First-principles data

| Crystal | Space group | Case | Functional | Remark | Result |
|---|---|---|---|---|---|
| SiSn | P63mc | - | WC | doubtful: the gap is so narrow that the bands may be crossed or inverted | calculated band-gap energy 0.09 eV |
| CoO | P63mc | (10-10) surface, 9.3 Å film | r2SCAN meta-GGA | not the ground state | largest single-site spin moment (m$_{max}$) 2.618 Bohr magnetons |
| Al5P2AsSb2 | Imm2 | neutral As-on-P antisite, 70-atom cell, from the pure elements | r2SCAN meta-GGA | - | energy of formation 0.13 eV |
| Cu2ZnSnSe3Te | Cm | - | DFT-LDA | - | mean density of states in a window of roughly ±0.4 eV centred on E$_F$ 0.188 states/eV per atom |
| ordered Ga$_{0.375}$Al$_{0.625}$As$_{0.75}$Sb$_{0.25}$ | #8 | Te-on-Sb substitution ($\mathrm{Te_{Sb}}$) (next to 3 Al and 1 Ga), 1 in 6 | GAM | doubtful: it includes the strain energy of another functional's geometry | ΔE$_{sub}$ 0.14 eV |
| rubidium indium bismuth hydride RbInBiH | #160 | neutral H vacancy ($\mathrm{V_{H}}$), 32-atom cell | r²SCAN+D3(BJ) | - | total spin moment m$_s$ of the cell 0.939 Bohr magnetons; largest single-site spin moment (m$_{max}$) 0.156 Bohr magnetons |
| intermetallic Ta$_2$CrRu | #225 | neutral Cr vacancy ($\mathrm{V_{Cr}}$), 32-atom cell | HSE06 hybrid DFT | - | mean density of states in a window of roughly ±0.4 eV centred on E$_F$ 0.225 states/eV per atom |
| scandium vanadium iridium boride Sc$_2$VIr$_5$B$_2$ | #127 | Mn-on-Ir substitution ($\mathrm{Mn_{Ir}}$) (4-fold site), 1 in 20 | DFT (PBEsol) | - | mean density of states in a window of roughly ±0.4 eV centred on E$_F$ 0.539 states/eV per atom; electron spin polarization in an energy window around E$_F$ 15.03 %; largest single-site spin moment (m$_{max}$) 0.427 Bohr magnetons |